Simulation summary

compound, space group, system, functional, remark, result, observed
La₂MnP₄Pd₃, P4̄m2, -, SevenNet-0 (machine-learned potential), not the ground state, elastic constant C44 23.89 GPa; Poisson's ratio (Hill average) 0.382; longitudinal speed of sound in a polycrystal 4.081 km/s; transverse speed of sound in a polycrystal 1.786 km/s; elastic Debye temperature 228.2 K, -
Al₃Mo₄Nb, P4/mmm, -, PET-OMat-S (machine-learned potential), -, elastic constant C44 76.42 GPa; Poisson's ratio (Hill average) 0.318; longitudinal speed of sound in a polycrystal 5.896 km/s; transverse speed of sound in a polycrystal 3.049 km/s; elastic Debye temperature 404.0 K, -
Cl₆KMnNa, P312, -, MACE-MPA-0 (machine-learned potential), -, elastic constant C44 3.20 GPa; Poisson's ratio (Hill average) 0.296; longitudinal speed of sound in a polycrystal 2.616 km/s; transverse speed of sound in a polycrystal 1.409 km/s; elastic Debye temperature 148.6 K, -
HfO₃Zn, R3c, -, DFT-PBEsol, -, elastic constant C44 79.75 GPa; transverse speed of sound in a polycrystal 3.054 km/s; elastic Debye temperature 451.9 K; hole mass (harmonic mean over directions) 2.775 m_e, -
Al₃FeRh₂, P4/mmm, -, MACE-MPA-0 (machine-learned potential), -, elastic constant C44 127.4 GPa; Poisson's ratio (Hill average) 0.248; longitudinal speed of sound in a polycrystal 6.888 km/s; transverse speed of sound in a polycrystal 3.988 km/s; elastic Debye temperature 562.0 K, -
Al₄Ga₂P₃Sb₃, P4̄m2, "P4̄m2 site ordering, fraction of unlike pairs = 22%", PET-MAD-S 1.6 (machine-learned potential), -, elastic constant C44 46.22 GPa; Poisson's ratio (Hill average) 0.259; Vickers hardness (empirical estimate) 5.418 GPa; longitudinal speed of sound in a polycrystal 5.269 km/s; transverse speed of sound in a polycrystal 3.005 km/s; elastic Debye temperature 342.0 K, -
rock-salt NbC, Fm-3m, -, AM05, -, elastic constant C44 174.0 GPa; Poisson's ratio (Hill average) 0.223; longitudinal speed of sound in a polycrystal 8.775 km/s; transverse speed of sound in a polycrystal 5.239 km/s; elastic Debye temperature 776.1 K, "C44 = 150 GPa (rock salt, single crystal), Poisson's ratio = 0.21 (fcc), Debye temperature = 742 K (from elastic constants, per gram-atom basis, average or preferred value)"
As₂Li₃Sc, P3̄m1, -, SevenNet-l3i5 (machine-learned potential), -, elastic constant C44 34.96 GPa; Poisson's ratio (Hill average) 0.257; longitudinal speed of sound in a polycrystal 5.259 km/s; transverse speed of sound in a polycrystal 3.010 km/s; elastic Debye temperature 391.8 K, -
AuCuInSn₂, P3m1, -, PET-OMat-S (machine-learned potential), -, elastic constant C44 10.51 GPa; Poisson's ratio (Hill average) 0.434; longitudinal speed of sound in a polycrystal 2.497 km/s; transverse speed of sound in a polycrystal 0.852 km/s; elastic Debye temperature 100.6 K, -
manganese silicon nitride (MnSiN₂), P6₃/mmc, -, HISS, not the ground state, elastic constant C44 185.6 GPa; largest spin moment on one atom 2.884 μB; Poisson's ratio (Hill average) 0.201; longitudinal speed of sound in a polycrystal 10.16 km/s; transverse speed of sound in a polycrystal 6.214 km/s; elastic Debye temperature 953.3 K, -
Cl₅Cs₂MoO, I4mm, -, MACE-MPA-0 (machine-learned potential), -, elastic constant C44 3.36 GPa; Poisson's ratio (Hill average) 0.333; longitudinal speed of sound in a polycrystal 1.904 km/s; transverse speed of sound in a polycrystal 0.954 km/s; elastic Debye temperature 101.0 K, -
Ba3MnBi2O9, P-3m1, -, CHGNet 0.3.0 (machine-learned potential), -, elastic constant C44 40.38 GPa; Poisson's ratio (Hill average) 0.330; longitudinal speed of sound in a polycrystal 4.673 km/s; transverse speed of sound in a polycrystal 2.356 km/s; elastic Debye temperature 314.2 K, -
Ti5Co4Al, P4/mmm, -, PET-OMat-S (machine-learned potential), -, elastic constant C44 61.86 GPa; Poisson's ratio (Hill average) 0.340; longitudinal speed of sound in a polycrystal 5.908 km/s; transverse speed of sound in a polycrystal 2.911 km/s; elastic Debye temperature 405.1 K, -
AsBeCaH, P3m1, -, SevenNet-0 (machine-learned potential), -, elastic constant C44 33.25 GPa; Poisson's ratio (Hill average) 0.281; longitudinal speed of sound in a polycrystal 5.724 km/s; transverse speed of sound in a polycrystal 3.159 km/s; elastic Debye temperature 424.3 K, -
MnPd₃Pt₄, I4/mmm, -, MACE-MPA-0 (machine-learned potential), -, elastic constant C44 88.81 GPa; Poisson's ratio (Hill average) 0.347; longitudinal speed of sound in a polycrystal 4.330 km/s; transverse speed of sound in a polycrystal 2.096 km/s; elastic Debye temperature 282.5 K, -
AuNi₈RhV₂, P4̄m2, -, MACE-MPA-0 (machine-learned potential), -, elastic constant C44 103.9 GPa; Poisson's ratio (Hill average) 0.312; longitudinal speed of sound in a polycrystal 5.928 km/s; transverse speed of sound in a polycrystal 3.099 km/s; elastic Debye temperature 448.4 K, -